Simulation summary

compound & space group & method & calculated Eg^dir [eV] \\
\hline
rhombohedral ordered Ga0.5Al0.5N & R-3m & WC & 2.471 \\